## adatom of O on free-standing monolayer WSe2 (2H) under 2% biaxial compression
HSE06 results
remark: the same atoms are lower as another defect; such sites, shapes and spins missed their lab check
O atom height h relative to the outer atomic plane of the sheet at charge -1: 1.66 Å
Bader charge of the O atom in charge state -1: -1.01 e

## adsorbed O adatom on a free-standing pentagonal PdSe₂ sheet one layer thick
HSE06 results
remark: such sites, shapes and spins missed their lab check
O atom height h relative to the outer atomic plane of the sheet at charge 0: 0.87 Å
Bader charge of the O atom in charge state 0: -1.03 e
total spin magnetisation (q = -1): 1 μB
nearest-neighbour O–Se distance in charge state -1: 1.64 Å
O atom height h relative to the outer atomic plane of the sheet at charge -1: 1.48 Å
Bader charge of the O atom in charge state -1: -1.02 e